[rev-vdW-DF2] the reaction NiI* → Ni* + I* on Al/Ni-terminated NiAl(110): Ni-I distance in the transition state (breaking bond) = 4.29 Å, magnitude of the transition state's imaginary frequency (rigid slab) = 11 cm-1, net Bader charge on the adsorbate in the transition state = -1.09 e, zero-point correction to the forward barrier = -0.01 eV